Computed values

Compound & Space group & Method & Remark & Mixing energy relative to NaLi$_3$Be$_2$S$_4$ and NaLi$_3$Be$_2$Te$_4$ in the Cm structure [meV per atom] \\
\hline
NaLi$_3$Be$_2$Te$_3$S & No. 8 & PET-MAD-S 1.6 (machine-learned potential) & doubtful: the cell and its end members may not have kept one structure & 12.65 \\